{"compound": "α-cristobalite SiO2(101) with a single-silanol surface concentration of 4.9 × 10¹⁴ cm⁻²", "system": "reaction O-H* + TiCp(NMe2)3 → O-Ti(C5H5)(NMe2)2* + HNMe2 (first ligand exchange), 1.63 nm² cell", "method": "RPBE//r²SCAN+rVV10", "remark": "r2SCAN+rVV10 missed its lab check on barriers; a barrierless path may exist; a higher saddle may lie on the way; the saddle covers only a later part of the step", "E_act, referenced to the start of the path [eV]": 0.35, "ΔE‡ relative to separated reactants [eV]": 0.53}
{"compound": "H/Ge(111) at a coverage of one H on every top-layer Ge atom", "system": "etch step (*Ge)SiF3 + HCl(g) → *GeH + SiClF3(g) (HCl breaking the last Si-Ge back bond), 1.25 nm² cell", "method": "rev-vdW-DF2//r²SCAN+rVV10", "remark": "r2SCAN+rVV10 missed its lab check on barriers", "barrier height ΔE‡ above the adsorbed pre-reaction complex [eV]": 1.43, "E(TS) − E(separated reactants) [eV]": 1.25, "reverse barrier from the adsorbed products [eV]": 1.87, "ΔE_overall (maximum of later-state minus earlier-state energy, incl. desorption) [eV]": 1.43}
{"compound": "Si(110), with one F on each top Si atom", "system": "etch step (*Si)SiF3 + H2O(g) → *SiH + SiF3(OH)(g) (H2O breaking the last Si-Si back bond; once the site has reacted with 2 F2), 1.25 nm² cell", "method": "r²SCAN+rVV10", "remark": "this method missed its lab check on barriers", "barrier height ΔE‡ above the adsorbed pre-reaction complex [eV]": 0.85, "E(TS) − E(separated reactants) [eV]": 0.60}